With r²SCAN+rVV10 on a learned potential's paths, we obtain for Sn diffusing interstitially in orthorhombic SnTe (Pnma) (ion charge: 2, path: the easiest) a migration barrier of 0.11 eV.

Calculations on Cd on In's site next to a vacancy of P in zinc-blende InP (F-43m) with r2SCAN meta-GGA yield a binding energy (positive if they attract) (Cd_In(-1) + v_P(+3) → Cd_In–v_P(+2)) of 1.22 eV and a binding energy (positive if they attract) (Cd_In(-1) + v_P(+1) → Cd_In–v_P(0)) of 0.76 eV.